First-principles data

rVV10 predicts that TiSTe [P-6m2] has a volume per atom of 23.5 Å3/atom.

PBEsol gives CaLa$_2$SnN [#123] a lowest zone-center optical phonon frequency (negative if imaginary) of 86.31 cm⁻¹.

r²SCAN+D3(BJ) gives Cs3AuI2 [I4/mmm] a lowest zone-center optical phonon frequency (negative if imaginary) of 14.07 cm⁻¹, an average electronic part of the relative permittivity of 2.936, a n$_{avg}$ (long-wavelength limit, mean over directions) of 1.714 and a double refraction (n$_e$ − n$_o$) of -0.003.

DD-r²SCANH predicts that zincblende MgS has a calculated electronic band gap of 5.57 eV.

DD-RSH-CAM predicts that ordered Ga$_{0.2}$Al$_{0.8}$P [#82] (+0.8% biaxial strain in the (001) plane) has a calculated electronic band gap of 2.29 eV.

HSE06 gives NaPSSe$_2$ [#71] a volume per atom of 29.0 Å3/atom.

r2SCAN gives ordered Ge$_{0.25}$Si$_{0.75}$ [#164] a unit-cell parameter a of 3.868 Å, a unit cell dimension c of 12.79 Å, a ρ of 3.144 g/cm^3 and a ⟨d$_{NN}$⟩ of 2.370 Å.

HSE06 predicts that Ga$_2$GeTe [#122] has a calculated minimum direct band gap of 0.966 eV and a m$_h$* (harmonic average over directions) of 0.116 m_0.

r2SCAN predicts that GaGeSb [#164] has an electronic density of states near the Fermi level (within about 0.2 eV) of 0.053 states/eV per atom.

PBE0 gives MgCd$_2$Zn$_4$O$_7$ [#8] (+1% biaxial strain in the (001) plane, other dimensions held) a calculated electronic band gap of 2.80 eV.

r2SCAN predicts that ordered Mg$_{0.5}$Zn$_{0.5}$Sr [#123] has an electronic density of states near the Fermi level (within about 0.2 eV) of 0.729 states/eV per atom, an average v$_F$ of 4.377 10⁵ m/s, a Drude plasma energy ħω_p averaged over directions of 4.271 eV, a Drude plasma frequency for light polarized in the basal plane of 4.379 eV, a c-axis unscreened plasma energy of 4.046 eV and a bulk resistivity × MFP, directional mean of 16.22 10⁻¹⁶ Ω m².

PET-OMat-S (machine-learned potential) gives In$_3$NAs$_2$ [#156] (remark: without LO-TO splitting) a highest optical phonon frequency at Γ of 459 cm⁻¹.